DFT results

| Crystal | Case | Functional | Remark | Result |
|---|---|---|---|---|
| α-quartz SiO2(0001) with 9.7 geminal silanols per nm² | etch step (*O)SiCl3 + HCl(g) → *OH + SiCl4(g) (HCl breaking the last Si-O back bond; once the site has reacted with 1 HCl), 1.44 nm² cell | RPBE//r2SCAN+rVV10 | not checked against measurements | adsorption energy before reaction (negative if bound) 0.02 eV; reaction energy (from the separated reactants to the separated products) -1.29 eV; reaction energy (from the separated reactants to the adsorbed products, before desorption) -0.96 eV; desorption energy of the gaseous product -0.33 eV |
| clean Si(001)-2×1 | reaction Si4H10(g) → Si2H5* + Si2H5* (dissociative adsorption; the two halves go to the two atoms of one dimer) at whichever two nearby dimer atoms give the lowest path (bare Si and bare Si), 2.36 nm² cell | RPBE//r2SCAN+rVV10 | not checked against measurements | adsorption energy before reaction (negative if bound) 0.18 eV; reaction energy (from the separated reactants to the product) -1.48 eV; reaction energy (from the separated reactants to the product, at the best site found) -1.52 eV |
| Ge(111), with one H on each top Ge atom | etch step I(g) → I (on its neighbour Ge), with the surface's Ge-Ge (the named bond) parted, which frees GeI3 (the first reaction of I• near the Ge-Ge back bond of (*Ge)GeI3), 1.25 nm² cell | RPBE//r2SCAN+rVV10 | not checked against measurements; without the halogen atom's spin-orbit coupling | adsorption energy before reaction (negative if bound) -0.21 eV; reaction energy (from the separated reactants to the product) -1.16 eV |